{"formula": "Ti2VO6", "sg": "No. 136", "case": "neutral antisite Ti on the vanadium sublattice, 36-atom simulation cell", "xc": "GGA-PBEsol", "theoretical largest Eg near the Fermi energy [eV]": 1.238, "theoretical energy separation between the highest filled and lowest empty states [eV]": 0.000}
{"formula": "CsNa2CuS2", "sg": "No. 107", "xc": "DD-RSH-CAM", "theoretical largest Eg near the Fermi energy [eV]": 4.340, "theoretical energy separation between the highest filled and lowest empty states [eV]": 4.340}
{"formula": "LiBC2O4F2", "sg": "No. 63", "xc": "HSE", "theoretical largest Eg near the Fermi energy [eV]": 5.705, "theoretical energy separation between the highest filled and lowest empty states [eV]": 5.705}
{"formula": "ordered Mg0.5Zn0.5TlF3", "sg": "No. 225", "case": "Cu incorporated on the Zn sublattice, substitution level 1/4", "xc": "B3PW91", "remark": "doubtful", "theoretical largest Eg near the Fermi energy [eV]": 2.897}